DFT results

crystal & system & theory & remark & energy of the final state relative to the neutral passivated site alone and H2 in the gas [eV] \\
\hline
Si dangling bond back-bonded to three N atoms near the interface of Si$_3$N$_4$ on the polar faces of Al$_{0.25}$Ga$_{0.75}$N & 5.1 Å into the amorphous Si3N4 from interface 2, the N face, (000-1), of Al0.25Ga0.75N against Si3N4, total charge 0, reaction: Si-H + H′2 → Si-H′ + HH′ & r2SCAN & one path at one site in one model; the products have a lower arrangement; not checked against measurements & 2.17 \\